| Compound | System | Method | Remark | ¹¹⁵In quadrupolar coupling constant C_Q [MHz] |
|---|---|---|---|---|
| amorphous InGaZnO$_{4}$ | In atom (bonded to 6 O; 3.94 Å from the defect) at an O vacancy holding one H (charge -1; as H on metal; the missing O was bonded to 1 Ga and 3 Zn; nearest metals Zn at 1.8 Å, Zn at 1.9 Å, Zn at 2.0 Å, Ga at 3.0 Å and In at 3.3 Å) | HSE06 on r²SCAN geometries | such values missed their lab check, which had only other elements; a learned potential made the glass; it may ionize in a larger cell; metals trap two of the electrons, and in HSE06 such forms are almost never as stable as charge +1 | 165 |